LaIrGeN (P4/nmm) by DFT-r2SCAN => bulk modulus 157 GPa
ScRh3P2 (C2/m) by DFT-r2SCAN => interband ε_2 at 0.5 eV 46, interband ε_2 at 0.75 eV 30, interband ε_2 at 1 eV 30, interband ε_2 at 1.25 eV 25, interband ε_2 at 1.5 eV 25, interband ε_2 at 2 eV 22
CsEuMgTe3 (Cmcm) by r2SCAN+rVV10 => g(E_F) 0.46 per eV per atom
HfAl2Ge (I4/mmm) by DFT-r2SCAN => first-neighbor distance r(Al–Al) 2.73 Å, minimum hafnium–germanium bond distance d_min 2.73 Å
CaTiIr (P4/nmm) by DFT-r2SCAN (remark: metallic, and in good metals electrons carry most of the heat) => electronic contribution to the thermal conductivity at room temperature (Wiedemann–Franz law) 7.9 W/m-K, Pugh's ductility index (B/G) 4.54, longitudinal sound velocity 3.58 km/s, sound velocity v_T (shear mode) 1.48 km/s, Debye sound velocity v_D 1.67 km/s, Debye temperature T_D 177 K, minimum lattice thermal conductivity 0.46 W/m-K
DyCuPb (P6_3mc) by DFT-r2SCAN => plasma frequency 2.02 eV, Fermi velocity v_F (rms) 5.41 ×10⁵ m/s, ρ_0λ product 72.9 ×10⁻¹⁶ Ω m², minimum plasma energy ħω_p 1.36 eV, maximum Drude plasma frequency 2.28 eV, resistivity–mean free path product along the best axis 59.7 ×10⁻¹⁶ Ω m²
K2CaNiF6 (Fm-3m) by DFT-HSE06 => calculated smallest direct gap 6.71 eV
FeUSe3 (Cmcm) by DFT-r2SCAN => modulus of the Fe atomic spin moment with SO coupling 3.36 Bohr magnetons, modulus of the U atomic spin moment with SO coupling 1.86 Bohr magnetons
Ag3TiS4 (P-43m) by r2SCAN+rVV10 => C11 55.0 GPa, C12 14.8 GPa, C44 3.9 GPa
Cu(BF4)2 (C2/m) by r2SCAN+rVV10 shifted to the HSE06 gap => refractive index n_b at 589 nm 1.36, index of refraction at 37° to the a-axis for a wavelength of 589 nm 1.39, principal refractive index at 589 nm (axis inclined 51° to c) 1.42
Ti2PbC MAX phase by DFT-r2SCAN => ε_1 at 633 nm 1.8, imaginary permittivity ε″ at 633 nm 17
RbZn2SbH2 (Cmcm) by DFT-r2SCAN => calculated electronic band gap 1.65 eV